Calculated properties

formula  case  method  Ge-C distance (forming bond) [Å]  Ge-C Mayer bond order (forming bond)
transition state for the gas-phase ligand-exchange reaction B(CH₃)₃ + GeH₄ → BH(CH₃)₂ + GeH₃CH₃  on the singlet potential energy surface  ωB97X-D3(BJ)  2.19  0.52